Computed values

hcp zinc by DFT (LDA) => electronic DOS in a window of about ±0.2 eV centered on the Fermi energy 0.194 states/eV per atom, average v_F 14.60 10⁵ m/s
trigonal WMoCAl (space group P3m1) by DFT (LDA) => electronic DOS in a window of about ±0.2 eV centered on the Fermi energy 0.572 states/eV per atom, average v_F 3.544 10⁵ m/s
TaW2N3 (space group P-62m) by DFT-r2SCAN (remark: doubtful) => electronic DOS in a window of about ±0.2 eV centered on the Fermi energy 0.454 states/eV per atom
Mg3S2 (space group R32) by DFT (LDA) => electronic DOS in a window of about ±0.2 eV centered on the Fermi energy 0.486 states/eV per atom